Calculated properties

Formula  Space group  Theory  Shear elastic modulus [GPa]  Young's modulus (Y) [GPa]
BaSiTeO6  P312  DFT-r2SCAN  56  145
OsBr2F2  Cmmm  r²SCAN+rVV10  17  41
Cr2B  I4/mcm  DFT-r2SCAN  205  504
ZnGaAlO4  Imma  r²SCAN+rVV10  98  254
ordered Hf₀.₅Zr₀.₅N  R3̄m  DFT-r2SCAN  160  400
Sn₅S₆  C2/m  r²SCAN+rVV10  20.9  54
ZrMn4P2  P42/mnm  DFT-r2SCAN  86  209
Ti₄SiC₃ MAX phase  -  DFT-r2SCAN  161.6  384